DFT results

formula, symmetry, case, functional, remark, WF [eV]
Au₂Cu₈Si (100) surface, "C2/m, monoclinic", 12.7-Å-thick slab, r2SCAN meta-GGA, -, 4.64
ScZr₃In₃ (0001) surface, "P6₃/m, hexagonal", 12.2-Å-thick slab, r2SCAN meta-GGA, -, 3.91
Zr8N2O3, C2/m, "(110) surface, 16.4 Å film", HSE03, -, 3.08
B20 manganese monosilicide (001) surface, -, 8.9-Å-thick slab, r2SCAN meta-GGA, doubtful, 4.44
TiTa2Nb2, C2/m, "(100) surface, 6.7 Å film", r2SCAN+SOC, -, 3.91
Sr₃InAlSi₂ (010) surface, "Imm2, orthorhombic", 11.9-Å-thick slab, HSE06 hybrid DFT, -, 3.30
BaLa2Zn3, P4/mmm, "(110) surface, 8.0 Å film", GGA-PBEsol, -, 2.88
Ti₄FeRh (110) surface, "P4/mmm, tetragonal", 4.2-Å-thick slab, r2SCAN+rVV10, -, 4.23
BaAgZn₂ (11-20) surface, "R-3m, rhombohedral", 9.0-Å-thick slab, rev-vdW-DF2, -, 3.08
CaIn₂ (11-20) surface, "P6₃/mmc, hexagonal", 7.3-Å-thick slab, r2SCAN meta-GGA, "doubtful: the cells may differ in a second way, such as a distortion that only some of them made, so their differences needn't come from the stated change", 3.87
TiSbSe4, C2/m, "sheet, 1 layer", HSE06+D3(BJ), doubtful, 5.60
Au₅Cu₃ (110) surface, "P4/mmm, tetragonal", 6.0-Å-thick slab, GGA-PBEsol, -, 5.10
YbPt₃ (111) surface, "Pm-3m, cubic", 7.0-Å-thick slab, r2SCAN meta-GGA, -, 4.29
Mn₃Rh, -, "(111) surface slab, approximately 8 Å thick", HSE06 hybrid DFT, -, 4.84
Rb2HgGeSe4, I-42m, "(001) surface, 17.3 Å film", GGA-PBEsol, -, 5.20
K₂N₂Cl (010) surface, "C2/m, monoclinic", 6.3-Å-thick slab, r2SCAN meta-GGA, -, 1.57
MgMnAu₂, -, "(110) surface slab, approximately 9 Å thick", GGA-PBEsol, -, 4.24
Au₅Ag₂In₃ (001) surface, "C2/c, monoclinic", 10.3-Å-thick slab, r2SCAN+SOC, -, 4.53
IrCu3, P63/mmc, "(10-10) surface, 9.0 Å film", r2SCAN meta-GGA, -, 4.88
TiVAl₂ (100) surface, "I4/mmm, tetragonal", 11.6-Å-thick slab, r2SCAN+D3(BJ)-ATM, -, 4.22
NbMoN, P4/nmm, "(100) surface, 7.7 Å film", TM, -, 3.85
Nb₅Mo₄Ru (110) surface, "P4/mmm, tetragonal", 6.8-Å-thick slab, GGA-PBEsol, -, 4.68
Zr2Te, C2/m, "(100) surface, 7.6 Å film", HSE06 hybrid DFT, -, 4.01
Ti₃VC₂N₂ (010) surface, "Cm, monoclinic", 7.4-Å-thick slab, r2SCAN+D3(BJ)-ATM, -, 3.51